With DFT-PBEsol, we obtain for a periodic (001) heterostructure of alternating SrTiO₃ and SrHfO₃ perovskite layers (2/2 cation-layer stacking, stress-free) (remark: not checked against measurements) an energy with respect to 0.5 SrTiO₃ + 0.5 SrHfO₃ in their perovskite phases of 49.9 meV per formula unit.